Computed values

Sc2PBi(11-20) surface in P6_3/mmc, No. 194, d_slab = 7.6 Å by DFT (PBEsol) -> surface energy 1.24 J/m2
AlWO4 in Cmmm, No. 65 by r2SCAN meta-GGA -> lattice constant a 6.335 Å, lattice constant b 6.639 Å, lattice constant c 2.824 Å
PtLaGe3(100) surface in P2/m, No. 10, d_slab = 4.2 Å by HSE06 hybrid DFT -> work function 3.67 eV
CaGa2Al in Pnma by WC -> density of states within about 0.4 eV of the Fermi level 0.299 states/eV per atom
SrS3(100) surface in P-42_1m, No. 113, d_slab = 6.7 Å by PET-MAD-S 1.6 (machine-learned potential) -> surface energy 0.33 J/m2
Al3CoNb2(10-10) surface in P6_3/mmc, No. 194, d_slab = 4.4 Å by PBEsol+SOC -> work function 3.99 eV
BeTlCl3 in C2/m, (110) surface, 13.6 Å film by HSE06 hybrid DFT -> surface energy 0.08 J/m2
Al5ScN6(10-10) surface in P31m, No. 157, d_slab = 4.8 Å by r²SCAN+D3(BJ) -> ionization energy 5.83 eV
Ca2BaP2(10-11) surface in P-3m1, No. 164, d_slab = 3.6 Å by r²SCAN+D3(BJ)-ATM+SOC -> ionization energy 3.30 eV
Rh4Pt in I4/m, No. 87 by HSE06 hybrid DFT -> computed band gap 0.00 eV
MgCa4Sr(101) surface in P4/mmm, No. 123, d_slab = 11.6 Å by r²SCAN+SOC -> density of states within about 0.2 eV of the Fermi level 1.135 states/eV per atom
Mo2Ta2CN in P-3m1, No. 164, B at the C position, 1 in every 4 substituted by revTPSS (remark: doubtful: it includes the strain energy of another functional's geometry) -> substitution energy 0.45 eV
Ba5CaAs6 in Amm2 by PET-OMat-S (machine-learned potential) -> shear modulus (Hill average) 15.68 GPa, Young's modulus (Hill average) 40.39 GPa, highest zone-centre vibration of the computed cell 208.8 cm⁻¹, energy of mixing from CaAs and BaAs in the P-62m structure 12.26 meV/atom, Poisson's ratio (Hill average) 0.288, longitudinal speed of sound in a polycrystal 3.377 km/s
SnGeSe4 in P-42c, (101) surface, 5.0 Å film by r2SCAN meta-GGA -> electron affinity 4.37 eV
NiCo3Ge8 in C2, No. 5, neutral Ge vacancy (site 2 of 4), 36 atoms per supercell, pure elements as reference by r²SCAN+rVV10 -> defect formation energy 1.63 eV
K3InBr4 in I4/mmm by HSE06 hybrid DFT -> lattice constant a 6.667 Å, lattice constant c 13.37 Å, density 3.083 g/cm³, mean distance to the nearest neighbour 3.329 Å, shortest distance between two atoms 3.323 Å
Al4Cu2NiRh in C2, No. 5 by r²SCAN+rVV10 -> density of states within about 0.4 eV of the Fermi level 0.302 states/eV per atom
artroeite (H2PbAlO2F3), N at the O position (3-fold site), 1 in every 8 substituted by DFT (PBEsol) (remark: doubtful) -> computed widest gap near the Fermi level 3.423 eV
USbTe in P4/nmm, No. 129, neutral Sb vacancy, 24-atom host supercell by r2SCAN meta-GGA -> density of states within about 0.4 eV of the Fermi level 0.877 states/eV per atom, spin polarisation near the Fermi level 82.48 %, largest spin moment on one atom 2.624 μB
Ca2SrTe3 in Immm, No. 71 by DFT (PBEsol) -> bulk modulus 39 GPa
GaAuY4O in P2_1/m, No. 11, neutral Au antisite on the Ga site, 28-atom host supercell by DFT (PBEsol) -> density of states within about 0.4 eV of the Fermi level 0.584 states/eV per atom
CdPb4S5(100) surface in Immm, No. 71, d_slab = 6.1 Å by DFT (PBEsol) -> surface energy 0.65 J/m2
AlGa5As3Sb3 in Pm, No. 6, neutral Ga vacancy (site 2 of 5), 24-atom host supercell by r2SCAN meta-GGA -> mean outward shift of the defect site's first shell of neighbours -0.249 Å, largest shift of a host atom 0.320 Å
Ag3Au in I4/mmm, No. 139, Hg at the Au position, 1 in every 8 substituted by HSE06 hybrid DFT -> density of states within about 0.4 eV of the Fermi level 0.234 states/eV per atom